DFT results

Crystal & Functional & Remark & Distance to the nearest N atom (at its lowest site) [Å] & Height above the clean surface's outermost atom (at its lowest site) [Å] & Bader charge (at its lowest site) [e] & Magnitude of its Hirshfeld spin moment (at its lowest site) [μB] \\
\hline
a single In adatom on bare TiN(100) & r2SCAN+rVV10 & the program warned about an electronic state & 2.29 & 2.23 & -0.01 & 0.00 \\